Within MACE-MPA-0 (machine-learned potential), rhombohedral O₈Pd₃PtRh₄ in R3̄m is found to have a bulk modulus of 129 GPa.

cubic AsIrTe (0 0 1) in P2₁3 (6.2 Å film) was studied in HISS, where its electron affinity equals 4.31 eV.